{"formula": "HgAs₂O₆", "sg": "P3̄1m, No. 162", "xc": "r2SCANh", "calculated minimum direct band gap [eV]": 3.29, "calculated fundamental gap including spin–orbit effects [eV]": 2.39, "calculated density [g/cm^3]": 7.25, "signed distance to the hull of all other phases (positive above) [meV atom⁻¹]": -54}
{"formula": "B₂O₃", "sg": "I4̄2d, No. 122", "expt.": "B2O3 (amorphous): density 1.81 g/cm³ (298 K); B2O3 (phase not stated): cohesive energy 3145.7 kJ/mol (298 K, standard enthalpy of atomisation)", "xc": "r²SCAN", "calculated density [g/cm^3]": 0.44, "signed distance to the hull of all other phases (positive above) [meV atom⁻¹]": 36, "cohesive energy of the solid [eV atom⁻¹]": 6.69}